An As-on-Bi substitution (site 1 of 2) in dibismuth tetroxide (Pnna) (1 in every 16 substituted) was studied in PET-MAD-S 1.6 (machine-learned potential), where its energy of substitution equals 0.71 eV.